Calculated properties

formula	system	functional	remark	¹⁷O quadrupolar coupling constant C_Q [MHz]
amorphous InGaZnO4 (cooled at 270 K/ps)	O atom (bonded to 1 In, 2 Ga and 1 Zn; to 1 In, 1 Ga and 1 Zn without the defect; 3.20 Å from the defect) at an O vacancy (charge 0; the missing O was bonded to 1 In, 1 Ga and 2 Zn; nearest metals Zn at 1.7 Å, Zn at 1.7 Å, Ga at 1.7 Å, In at 2.4 Å and In at 3.4 Å)	LAK on r²SCAN geometries	such values missed their lab check; a learned potential made the glass; includes a lasting rearrangement of the glass	2.65